Fe7Ni2 (P-3m1) by PBEsol → calculated band gap 0.00 eV
AgPbSeF (P4/nmm) by HSE06 → calculated band gap 2.03 eV
CH7N7O4 (Pc), (001) plane strained biaxially by +3.6% by LDA (remark: doubtful) → hole conductivity effective mass (directional harmonic mean) 5.069 m_e
ScIrFeB2 (I-4m2) by r²SCAN+rVV10 → ΔEf -0.61 eV/atom
C2H3P5O2 (P212121) by LDA → atomic volume 14.2 Å³ per atom
TiCo3Ni5 (Imm2) by OFR2 → electronic density of states near the Fermi level (within about 0.2 eV) 1.083 states/eV per atom, near-EF spin polarization -61.65 %, maximum local spin moment 1.580 Bohr magnetons
PbBF5 (Pmn21) by rSCAN (remark: doubtful) → average electron effective mass 1.72 m_e
Y4Pd2ZnGa (R-3m) by HSE06 → calculated band gap 0.00 eV
Sb2Te3 (R-3c) by r2SCAN → D_calc 5.734 g cm⁻³, mean nearest-neighbour (NN) spacing 3.021 Å, lattice parameter a 7.671 Å, c lattice constant 21.36 Å, mean distance between the tellurium site and the 4 closest atoms 3.082 Å; vs expt.: Sb2Te3 (R-3m): density 6.29 g/cm³ (solid at its melting point)
Ta5In11 (P4mm) by MACE-MPA-0 (machine-learned potential) (remark: without LO-TO splitting) → ω_max(Γ) 170 cm⁻¹
YScCu2Te4 (P2/m) by r2SCAN → lattice parameter a 6.877 Å, b 4.278 Å, c lattice constant 7.450 Å, D_calc 5.851 g cm⁻³, mean nearest-neighbour (NN) spacing 2.694 Å, cell angle beta (conventional cell) 92.60 deg
SnTa2Se4 (C2/m) by r2SCAN → electronic density of states near the Fermi level (within about 0.2 eV) 0.389 states/eV per atom
Ti6RuTeSe (P-6) by vdW-DF-cx (remark: doubtful: it includes the strain energy of another functional's geometry) → ΔEf -0.56 eV/atom
SnPtSe4 (Imma) by r2SCAN → ΔEf -0.45 eV/atom
HfCr6P4 (P-6m2) by PBEsol+DMFT → largest long-lived d-shell local moment in the paramagnetic state 0.763 Bohr magnetons, largest instantaneous d-electron local moment 2.090 Bohr magnetons, mass enhancement m*/m 1.600
SnTiSSe3 (Pm) by TM (remark: doubtful: it includes the strain energy of another functional's geometry) → ΔEf -0.80 eV/atom
Hf2Ir5Mn (Amm2) by rSCAN (remark: doubtful: it includes the strain energy of another functional's geometry) → ΔEf -0.79 eV/atom
InPbI3 (Cmcm) by LAK → average electron effective mass 0.41 m_e
Mn3Fe2Pd2 (R3m), on the lattice of Mn3Fe2Co2 by HISS → electronic density of states near the Fermi level (within about 0.2 eV) 0.620 states/eV per atom
C6H10Cl4N4Sn (P-1), at 1.5 GPa by HSE06+D3 → calculated direct band gap 2.430 eV
ordered Zn0.25Cd0.75S0.25Te0.75 (P3m1) by PET-OMat-S (machine-learned potential) → polycrystalline shear modulus in the Voigt-Reuss-Hill approximation 5.91 GPa, isotropic Young's modulus in the Voigt–Reuss–Hill (VRH) scheme 16.86 GPa, elastic stiffness constant C11 42.25 GPa, elastic stiffness constant C12 40.34 GPa, elastic stiffness constant C13 26.26 GPa, elastic stiffness constant C33 73.04 GPa
Ru3Si4 (C2/m) by r2SCAN → D_calc 6.766 g cm⁻³, mean nearest-neighbour (NN) spacing 2.373 Å, lattice parameter a 12.35 Å, b 2.952 Å, c lattice constant 5.623 Å, cell angle beta (conventional cell) 95.54 deg
SrInSn4 (Immm) by PBEsol → ΔEf -0.32 eV/atom
ordered YTa0.5Nb0.5Sn (P-4m2) by PBEsol → atomic volume 23.1 Å³ per atom
URh2Ge2 (I4/mmm) by rVV10 → ΔEf -0.54 eV/atom
Rh4Co5Ni (P-6m2), uniaxial strain ∥ [11-20]: +1% by PBEsol → lattice parameter a 2.587 Å, c lattice constant 20.41 Å, D_calc 10.66 g cm⁻³, mean nearest-neighbour (NN) spacing 2.478 Å, shortest Ni–neighbor distance in the first coordination shell 2.436 Å, maximum first-shell bond length around nickel 2.613 Å
ordered GaAs0.375Sb0.625 (P3m1), under +0.75% shear between [11-20] and [1-100] by PBEsol → strain energy 0.159 meV atom⁻¹, shear stress component 0.261 GPa
K2Ti4O9 (potassium tetratitanate) (C2/m), uniaxial strain ∥ [010]: -2.4% by r2SCAN (remark: doubtful: the k-points may have missed a band edge, or a crossing of bands) → average electron effective mass 2.29 m_e
VFe (P4/mmm) by r²SCAN+SOC (remark: doubtful) → calculated band gap 0.00 eV
ZnPbHg6Se8 (Pm) by PET-OMat-S (machine-learned potential) → ΔEf -0.26 eV/atom
Fe7Pb (I4/mmm) by optB86b-vdW (remark: doubtful: it includes the strain energy of another functional's geometry) → ΔEf 0.21 eV/atom
SrPtGa2Si (I4mm), P = 10 GPa by r2SCAN → lattice parameter a 4.151 Å, c lattice constant 10.45 Å, D_calc 8.303 g cm⁻³, mean nearest-neighbour (NN) spacing 2.552 Å, shortest Si–neighbor distance in the first coordination shell 2.340 Å, maximum first-shell bond length around silicon 2.570 Å